We ran WC on a (0001) film of NbAu4 (about 12 Å thick ({111} on the underlying cubic axes), with Hg for the outermost Au) and found that its work function φ is 4.37 eV. We ran HSE06 hybrid DFT on the (010) surface of Hf2Mo3Si4 (space group P21/c, monoclinic) (d_slab = 13.4 Å) and found that its work function φ is 3.73 eV. We ran DFT (PBEsol) on the (110) surface of VCr2Mn (space group F-43m, cubic) (d_slab = 4.0 Å) (remark: doubtful) and found that its work function φ is 4.68 eV. We ran DFT (PBEsol) on the (101) surface of Ag2Cu7 (space group I4/mmm) (10.9 Å film) and found that its work function φ is 4.49 eV. We ran DFT-LDA on a thin film exposing the (001) face of Cr2ZrS4 (film thickness ~11 Å, plane indexed on the ordered lattice, O replacing the outermost S atoms) and found that its work function φ is 5.42 eV. When the (110) surface of Ti2NiAu (space group P4mm, tetragonal) (d_slab = 6.7 Å) is calculated with DFT (PBEsol), the work function φ is 4.42 eV. When the (001) surface of Ni5Cu6 (space group C2/m, monoclinic) (d_slab = 10.7 Å) is calculated with DFT (PBEsol), the work function φ is 4.54 eV. We ran HSE06 hybrid DFT on the (110) surface of Sr3Bi2O (space group Cmcm, orthorhombic) (d_slab = 3.8 Å) and found that its work function φ is 3.86 eV. We ran MVS on the (010) surface of ScAlGe (space group Cmcm) (9.8 Å film) and found that its work function φ is 2.85 eV. When the (100) surface of YIrPtSi2 (space group P4/nmm, tetragonal) (d_slab = 4.1 Å) is calculated with r2SCAN meta-GGA, the work function φ is 4.42 eV. When the (11-20) surface of TaCrAlC (space group P-6m2, hexagonal) (d_slab = 7.4 Å) is calculated with DFT (PBEsol) (remark: doubtful), the work function φ is 3.87 eV. When the (110) surface of MgNbCo2 (space group Fm-3m) (4.2 Å film) is calculated with DFT (PBEsol), the work function φ is 4.16 eV. When the (0001) surface of AgCu8 (space group R-3, rhombohedral) (d_slab = 12.5 Å) is calculated with MS-B86bl, the work function φ is 4.58 eV. We ran HSE06 hybrid DFT on a thin film exposing the (001) face of Pd2Al (around 15 Å in thickness) and found that its work function φ is 4.76 eV. We ran DFT (PBEsol) on the (100) surface of WRu4Al3 (space group I4/mmm) (4.2 Å film) and found that its work function φ is 4.87 eV. When a thin film exposing the (101) face of Mn2Co4Ga2C (approximately 8 Å thick, indexed in the unit cell of the ordered structure) is calculated with HSE06 hybrid DFT (remark: doubtful), the work function φ is 4.52 eV.